When interstitial H near the HfSiO4/Si(001) interface (0.2 Å into the amorphous HfSiO4 from interface 2, the lower (001) face of Si against HfSiO4, bonded to 1 O at charge +1, bonded to 1 Si at charge -1) is calculated with r²SCAN (remark: one site in one model; its depth differs with its charge; the same calculation in HSE06 missed its lab check), the (+1/0) charge transition level above the Si VBM is 0.24 eV.

We ran HISS on the Cu_Si–H complex near the Si(001)/SiO2 interface (3.6 Å into the Si from interface 1) (remark: one site in one model; not checked against measurements) and found that its (0/-1) charge transition level above the Si VBM is 0.78 eV and its (-1/-2) charge transition level above the Si VBM is 1.40 eV.

When interstitial H near the HfO2/Si(001) interface (0.1 Å into the amorphous HfO2 from interface 2, the lower (001) face of Si against HfO2, bonded to 2 Si at charge +1, bonded to 1 Si at charge -1) is calculated with TASK (remark: one site in one model; a metastable level in HSE06; its rebonding leaves an atom further out short of a bond; the same calculation in HSE06 missed its lab check), the (+1/0) charge transition level above the Si VBM is 0.21 eV and the (0/-1) charge transition level above the Si VBM is 0.04 eV.

We ran r²SCAN on a Si vacancy–H complex near the Si4O5N2/Si(001) interface (1.0 Å into the Si from interface 1) (remark: one site in one model; the passivant doesn't stay bonded at the defect; the defect moves or rebonds away from this site; the same calculation in HSE06 missed its lab check) and found that its (+1/0) charge transition level above the Si VBM is 0.51 eV.

We ran r²SCAN on interstitial H near the interface of Hf0.5Zr0.5O2/SiO2 on Si(001) (0.7 Å into the amorphous SiO2 from interface 2, the first interface of SiO2 with Hf0.5Zr0.5O2, bonded to 1 O at charge +1, bonded to 1 Hf at charge -1) (remark: one site in one model; one charge is only metastable; the H stays a proton, with its electrons on the stack's own atoms; the same calculation in HSE06 missed its lab check) and found that its (+1/0) charge transition level above the Si VBM is 2.21 eV.

When an N vacancy with added 2 H near the interface of Si3N4 on Si(001) (3.7 Å into the amorphous Si3N4 from interface 1) is calculated with HSE (remark: one site in one model; one charge is only metastable; the passivant doesn't stay bonded at the defect; this method missed its lab check), the (+1/0) charge transition level above the Si VBM is 1.77 eV.